First-principles data

compound  symmetry  method  remark  result
Y6CN2  C2/m  r²SCAN+rVV10  -  max. atomic moment 0.13 μB; saturation magnetisation μ_0M_s 0.00 T; abs(P(EF)) 0.00 %; lowest energy among non-FM spin configurations, referenced to FM -31 meV per magnetic atom
Nd2Bi  I4/mmm  r²SCAN+rVV10  4f moments left out  max. atomic moment 0.25 μB; saturation magnetisation μ_0M_s 0.10 T; abs(P(EF)) 34 %; lowest energy among non-FM spin configurations, referenced to FM 7 meV per magnetic atom
Li2NiMn(PO4)2  P21/m  r²SCAN+U  -  max. atomic moment 4.22 μB; saturation magnetisation μ_0M_s 0.00 T; lowest energy among non-FM spin configurations, referenced to FM -14 meV per magnetic atom
MgVO3  P-1  r²SCAN+U  -  max. atomic moment 0.75 μB; saturation magnetisation μ_0M_s 0.00 T; lowest energy among non-FM spin configurations, referenced to FM -9 meV per magnetic atom
Mn7Si3O14  P21  r²SCAN+U  -  max. atomic moment 4.24 μB; saturation magnetisation μ_0M_s 0.00 T; lowest energy among non-FM spin configurations, referenced to FM -14 meV per magnetic atom
Ir7VN16  P1  r²SCANh  the magnetic order is undecided  max. atomic moment 0.95 μB; saturation magnetisation μ_0M_s 0.00 T; lowest energy among non-FM spin configurations, referenced to FM -9 meV per magnetic atom
Dy5S4  R-3m  DFT (r2SCAN)  4f moments left out; the magnetic order is undecided  max. atomic moment 0.08 μB; saturation magnetisation μ_0M_s 0.03 T; abs(P(EF)) 2 %
MgNi8Co3(PO4)8  P1  r²SCAN+U  the magnetic order is undecided  max. atomic moment 2.61 μB; saturation magnetisation μ_0M_s 0.06 T; lowest energy among non-FM spin configurations, referenced to FM -5 meV per magnetic atom
CuMn6(P3O10)(P2O7)2  P21/m  r²SCANh  -  max. atomic moment 4.25 μB; saturation magnetisation μ_0M_s 0.00 T; lowest energy among non-FM spin configurations, referenced to FM -1 meV per magnetic atom
Pr3Ni13B2  P6/mmm  DFT (r2SCAN)  4f moments left out; the magnetic order is undecided  max. atomic moment 0.49 μB; saturation magnetisation μ_0M_s 0.00 T; abs(P(EF)) 0.00 %; lowest energy among non-FM spin configurations, referenced to FM -3 meV per magnetic atom
Li2MnO2  P-3m1  DFT (r2SCAN)  -  max. atomic moment 4.22 μB; saturation magnetisation μ_0M_s 0.00 T; lowest energy among non-FM spin configurations, referenced to FM -32 meV per magnetic atom
Zr2Co12P7  P-6  DFT (r2SCAN)  -  max. atomic moment 1.26 μB; saturation magnetisation μ_0M_s 0.36 T; abs(P(EF)) 32 %; lowest energy among non-FM spin configurations, referenced to FM 29 meV per magnetic atom
Mn3Pt12In  Im-3m  DFT (r2SCAN)  -  max. atomic moment 4.09 μB; saturation magnetisation μ_0M_s 0.67 T; abs(P(EF)) 15 %; lowest energy among non-FM spin configurations, referenced to FM 41 meV per magnetic atom
Fe2Co4GaSi  R-3m  DFT (r2SCAN)  -  max. atomic moment 3.00 μB; saturation magnetisation μ_0M_s 1.44 T; abs(P(EF)) 100 %; lowest energy among non-FM spin configurations, referenced to FM 181 meV per magnetic atom
Na2NpO4  Pbca  r²SCAN+U  -  max. atomic moment 0.94 μB; saturation magnetisation μ_0M_s 0.00 T; lowest energy among non-FM spin configurations, referenced to FM -9 meV per magnetic atom
La2NbO5  Pnma  hybrid DFT (HSE06)  -  max. atomic moment 0.39 μB; saturation magnetisation μ_0M_s 0.09 T; lowest energy among non-FM spin configurations, referenced to FM -1 meV per magnetic atom
Co8InO4(PO4)3F4  P1  r²SCAN+U  -  max. atomic moment 2.85 μB; saturation magnetisation μ_0M_s 0.00 T; lowest energy among non-FM spin configurations, referenced to FM -29 meV per magnetic atom
TaMnPd6  P4/mmm  DFT (r2SCAN)  the magnetic order is undecided  max. atomic moment 4.28 μB; saturation magnetisation μ_0M_s 0.45 T; abs(P(EF)) 17 %; lowest energy among non-FM spin configurations, referenced to FM 2 meV per magnetic atom
MgHf2Ni9  P4/mmm  DFT (r2SCAN)  -  max. atomic moment 0.55 μB; saturation magnetisation μ_0M_s 0.10 T; abs(P(EF)) 71 %; lowest energy among non-FM spin configurations, referenced to FM 5 meV per magnetic atom
MnAl12  Im-3  DFT (r2SCAN)  -  max. atomic moment 2.09 μB; saturation magnetisation μ_0M_s 0.00 T; abs(P(EF)) 0.00 %; lowest energy among non-FM spin configurations, referenced to FM -97 meV per magnetic atom
Y16Bi15CuO48  P1  DFT (r2SCAN)  the magnetic order is undecided  max. atomic moment 0.83 μB; saturation magnetisation μ_0M_s 0.02 T; lowest energy among non-FM spin configurations, referenced to FM 0.0 meV per magnetic atom
MnRuAs2  P21/m  DFT (r2SCAN)  -  max. atomic moment 3.64 μB; saturation magnetisation μ_0M_s 0.00 T; abs(P(EF)) 0.00 %; lowest energy among non-FM spin configurations, referenced to FM -99 meV per magnetic atom
Ba2CoZr3F20  P1  DFT (r2SCAN)  the magnetic order is undecided  max. atomic moment 3.26 μB; saturation magnetisation μ_0M_s 0.15 T; lowest energy among non-FM spin configurations, referenced to FM 0.0 meV per magnetic atom
Be35MoO36  P3m1  r²SCAN0  the magnetic order is undecided  max. atomic moment 1.92 μB; saturation magnetisation μ_0M_s 0.09 T